ordered Hf₀.₇₅Ti₀.₂₅O₂ in No. 166 (under 15 GPa) was studied in WC, where its harmonic average of the effective mass of holes over crystal directions equals 0.723 m0.
Within SevenNet-0 (machine-learned potential), ZnPt₆Re in No. 123 is found to have a heat of formation of -0.2 eV/atom.